Computed values

According to DFT-PBEsol, the band of the O-H stretch of weakly hydrogen-bonded OH bonded to Si (the lower in wavenumber of 2 such; 2 modes per cell) at the reacting site before the step O-H* + SiMe2(NMe2)2 → O-SiMe2(NMe2)* + HNMe2 on α-cristobalite SiO2(101) surface with 4.9 single silanol groups per nm² (A_cell = 1.6 nm²) (remark: such values missed their lab check in r2SCAN+rVV10) has a harmonic wavenumber (intensity-weighted mean) of 3492 cm-1.